crystal	space group	case	theory	remark	result
fcc Ir	Fm-3m	-1.5% biaxial strain in the (110) plane	MN12-SX	-	density of states within about 0.2 eV of the Fermi level 0.614 states/eV per atom; mean Fermi velocity 10.85 10⁵ m/s
TaCoRu	P63/mmc	-	BEEF-vdW	-	density of states within about 0.2 eV of the Fermi level 0.699 states/eV per atom
GeSe	P63/mmc	at a pressure of 0.5 GPa	vdW-DF-cx	-	density of states within about 0.2 eV of the Fermi level 0.126 states/eV per atom
NbMo	Cmmm	-	TPSS	-	density of states within about 0.2 eV of the Fermi level 0.630 states/eV per atom; mean Fermi velocity 7.484 10⁵ m/s
ordered Sn0.5Ge0.5	Amm2	-	MS2	-	density of states within about 0.2 eV of the Fermi level 0.387 states/eV per atom
Mn2CrGeS6	R3	+4.5% uniaxial strain along [0001]	optB88-vdW	-	density of states within about 0.2 eV of the Fermi level 0.499 states/eV per atom; spin polarisation near the Fermi level -82.85 %; largest spin moment on one atom 2.547 μB
Co4CdIn3	P4/mmm	on the lattice of Co4ZnIn3	PBEsol+SOC	-	density of states within about 0.2 eV of the Fermi level 0.587 states/eV per atom
Co2Pd2Cu3	Imm2	in the unit cell of Co2Pd2Ni3	HSE	-	density of states within about 0.2 eV of the Fermi level 0.285 states/eV per atom; spin polarisation near the Fermi level -29.35 %; largest spin moment on one atom 2.375 μB
FeRh4CuGa2	P4/mmm	-	AM05	-	density of states within about 0.2 eV of the Fermi level 0.484 states/eV per atom; spin polarisation near the Fermi level -8.14 %; largest spin moment on one atom 3.252 μB
Ti2Co3Ni2Al3	P4mm	+1.5% [100] uniaxial strain	r²SCAN	-	density of states within about 0.2 eV of the Fermi level 0.523 states/eV per atom; spin polarisation near the Fermi level 29.61 %; largest spin moment on one atom 1.270 μB
TaSSe	R3m	-	optB88-vdW	-	density of states within about 0.2 eV of the Fermi level 0.820 states/eV per atom; mean Fermi velocity 2.501 10⁵ m/s
Hf5Ag3	P4/mmm	-	r²SCAN	-	density of states within about 0.2 eV of the Fermi level 0.583 states/eV per atom
LiIrNiGa	F-43m	-	r²SCAN	-	density of states within about 0.2 eV of the Fermi level 0.323 states/eV per atom; mean Fermi velocity 6.926 10⁵ m/s
MnWC2	P63/mmc	on the lattice of MnWN2	GGA-PBEsol	-	density of states within about 0.2 eV of the Fermi level 0.513 states/eV per atom; magnetocrystalline anisotropy (positive for an easy axis) -0.019 meV/atom; magnetocrystalline anisotropy per volume (positive for an easy axis) -0.325 MJ/m³; orbital moment of the most magnetic element -0.002 μB
HfRhIn5	P4/mmm	-	TPSS	-	density of states within about 0.2 eV of the Fermi level 0.421 states/eV per atom
BaSrMnZn2As2O2	I4mm	-	WC	-	density of states within about 0.2 eV of the Fermi level 0.228 states/eV per atom; spin polarisation near the Fermi level -61.05 %; largest spin moment on one atom 4.249 μB
Mg3TiRh4	P4/mmm	-	DFT-LDA	-	density of states within about 0.2 eV of the Fermi level 0.393 states/eV per atom
Hf5ZrC2P2	Amm2	-	r²SCAN+SOC	-	density of states within about 0.2 eV of the Fermi level 0.338 states/eV per atom
Ta3NbW2Ag2	Pmm2	at a pressure of 3 GPa	r²SCAN	-	density of states within about 0.2 eV of the Fermi level 0.794 states/eV per atom
Co3AuNi4	Cm	-	GGA-PBEsol	-	density of states within about 0.2 eV of the Fermi level 1.211 states/eV per atom; spin polarisation near the Fermi level -73.52 %; largest spin moment on one atom 1.788 μB
Hf2Zr2C3O	R-3m	at a pressure of 15 GPa	AM05	-	density of states within about 0.2 eV of the Fermi level 0.287 states/eV per atom
Ge3Si6C	R3m	+2% isotropic strain within the (0001) plane	DFT-LDA	-	density of states within about 0.2 eV of the Fermi level 0.058 states/eV per atom
Mn5Fe	Cm	+1.6% biaxial strain in the (100) plane	r²SCAN	doubtful	density of states within about 0.2 eV of the Fermi level 1.213 states/eV per atom; mean in-plane stress, positive in tension 7.862 GPa
Mo2IrCu2Pt3	Pmm2	-	r²SCAN	-	density of states within about 0.2 eV of the Fermi level 0.842 states/eV per atom; shear modulus (Hill average) 81.78 GPa; Young's modulus (Hill average) 222.1 GPa; Poisson's ratio (Hill average) 0.358; longitudinal speed of sound in a polycrystal 4.832 km/s; transverse speed of sound in a polycrystal 2.272 km/s